Mg4RbSb3 (P4/mmm, tetragonal) / HSE03 / calculated minimum vertical band gap 1.400 eV